At the strained cells' stresses (r2SCAN) level, AgCu2Sc3Se6 (P31m) (temperature: 900, bands: hse06, carriers: electrons, doping: 19) shows a longitudinal elastic constant supplied to AMSET of 104 GPa.

According to r2SCAN meta-GGA, 6H-aluminum arsenide has a density of 3.70 g/cm^3, a signed distance to the hull of all other phases (positive above) of -625 meV/atom and a cohesion energy of 3.86 eV/atom. Experimentally, AlAs (F-43m) has a cohesive energy of 3.78 eV per atom (bulk 3D crystal). Experimentally, AlAs (phase not stated) has a density of 3760 kg/m³ (4 K).

At the r2SCAN+rVV10 level, Sn2SbO6 (P4_2/mnm) shows an average volume per atom of 12.5 A^3/atom.

According to r2SCAN meta-GGA, TiAl4(121) (I4/m) has a surface energy of 1.19 J m⁻².

At the r2SCAN+rVV10 level, ScV3O9 (C2/c) shows a net magnetization of 0.00 μB/atom.

According to r2SCAN+rVV10, BiInTe2 (R-3m) has a shear elastic modulus of 25 GPa and a Young's modulus of elasticity of 61 GPa.

According to r2SCAN meta-GGA, Ca3N (P-3m1) has a ρ(300 K) for 8 nm × 8 nm wire from r2SCAN of 16.1 μΩ cm and a density × phonon-limited electrical resistivity at room temperature of 17.8 μΩ cm g/cm³.

At the r2SCAN meta-GGA level, LaGaN2 (I-42d) shows a ΔHf of -0.96 eV/atom.

At the HSE06 hybrid DFT level, Tl3BSe3 (P6_3/m) shows a theoretical Eg^dir of 2.49 eV, a density of 4.35 g/cm^3 and a signed distance to the hull of all other phases (positive above) of 16 meV/atom.

At the HSE06 hybrid DFT level, pyrochlore La2Hf2O7 (Fd-3m) (temperature: 300) shows a component of the lattice thermal conductivity tensor along c at room temperature (DFT-HSE06, BTE) of 2.50 W m-1 K-1.

At the r2SCAN meta-GGA level, MgBe3GeN4(11-20) (P3m1) shows an E_vac − E_VBM of 4.92 eV.

According to r2SCAN meta-GGA, the (312) surface of Nb3W (Pmma) has a work function φ of 3.81 eV.

According to r2SCAN meta-GGA, Mn2Ni8Ga3Al2Si (R-3m) (remark: the magnetic order is undecided) has a maximum on-site magnetic moment of 3.59 μB, a saturation magnetic polarisation Js of 0.55 T, an absolute spin polarisation at the Fermi level of 13 % and an energy of the lowest non-ferromagnetic order relative to the ferromagnetic state of 3.8 meV per magnetic atom.

According to r2SCANh, Ca7(CN2)3F8 (C2/m) (remark: without LO-TO splitting) has a maximum zone-center phonon frequency (no LO-TO splitting) of 2104 cm-1.

At the Boltzmann transport at a constant relaxation time (r2SCAN's bands fitted to HSE06's, with spin-orbit coupling) level, beta-lithium antimonide (temperature: 600, bands: hse06, doping: 21) shows a S (n-type, 10²¹ cm⁻³, 600 K, constant τ) of -50 μV/K, a m*_cond (n-type, n = 10²¹ cm⁻³, T = 600 K) of 0.42 m0, a Fermi surface complexity factor at an electron concentration of 10²¹ cm⁻³ and 600 K of 2.8, a (S²σ)_max for electron doping (CRTA, τ = 10 fs, T = 600 K) of 22.6 μW/(cm K²), a doping-optimised n-type power factor along the most favourable axis at 600 K for a 10 fs scattering time of 22.6 μW/(cm K²) and an n-type power factor anisotropy at 600 K (best-axis peak over worst-axis value at the same doping) of 1.0.

At the r2SCAN meta-GGA level, Sr2TiTaO6 (I4/m) shows a reflectance contrast between polarisations at 555 nm of 0 points.